DFT results

Q: What does DFT-r2SCAN give for monoclinic Mg3Si2 (C2/c)?
A: The real part of the dielectric function at 633 nm is 24 and the optical dielectric constant (imaginary part, 633 nm) is 36.

Task: estimate the DFT-r2SCAN result for hexagonal Na2LaCeSn2 (P-6m2).
Answer: mean Bader effective charge QB of Na 0.75 e, mean Bader effective charge QB of La 1.30 e, mean Bader effective charge QB of Ce 1.27 e and mean Bader effective charge QB of Sn -2.04 e